crystal; symmetry; theory; remark; bulk modulus [GPa]
K2NiCl5; I4mm; r2SCAN; -; 16
NaBa2Sr2B3N6; Fmmm; SevenNet-l3i5 (machine-learned potential); -; 68
TiPt2Al5; I4/mmm; MACE-MPA-0 (machine-learned potential); -; 114
Ca3MgC4N8; R-3m; PBEsol; -; 79
Ir7Sn; Fm-3m; rev-vdW-DF2; -; 312
CsGdTe2; P63/mmc; MACE-MPA-0 (machine-learned potential); -; 26
TiRu7; Fm-3m; PET-OMat-S (machine-learned potential); -; 260
Ga4CO4; Cmc21; SevenNet-l3i5 (machine-learned potential); -; 104
Mn5Co6Ge; Immm; PET-OMat-S (machine-learned potential); -; 218
Co5Al; P4/mmm; EAM (force field); doubtful: it relaxed to a cell whose proportions differ from the given one's by over 8%; 126
Tl2MnFCl3; Immm; PBEsol; not the ground state; 34
AgNaIn2S4; I-42m; PET-OMat-S (machine-learned potential); -; 43